Simulation summary

KSbSeS (No. 9) | r²SCAN+rVV10 | density 3.62 g/cm3 | decomposition energy (negative if stable) 17 meV per atom | cohesive energy (E_coh) 3.20 eV atom⁻¹
HgCd3Ga4As4S4 (No. 6), wavelength: 530, thickness: 600, diameter: 10, bias: 0.5, gap: HSE06, bands: semilocal | AMSET (on r²SCAN's bands) | electron drift mobility in the photodiode 954.0 cm²/(V s) | mobility μ_p of holes in the photodiode material 147.6 cm²/(V s)
LiAlGe2Si5As2 (C2/m) | r²SCAN | shear modulus 36 GPa | Young's modulus 90 GPa
MgHfTaN3 (No. 187) | r²SCAN | ρ(300 K) 77.0 micro-ohm cm